r²SCAN+rVV10 gives a 5-atom Ag cluster on α-cristobalite SiO2(101) with 2.4 OSiMe3 and 2.4 OH per nm² (lowest form found, unreacted with the surface) (remark: this method missed its lab check; may include a change of the surface itself; an atom lies within the surface; the program warned about an electronic state; the flat form isn't level) an energy per atom relative to the bulk metal of 1.49 eV, a binding energy per atom against free atoms (positive if bound) of 1.68 eV and an energy to split into adsorbed clusters of 3 and 2 atoms of 1.29 eV.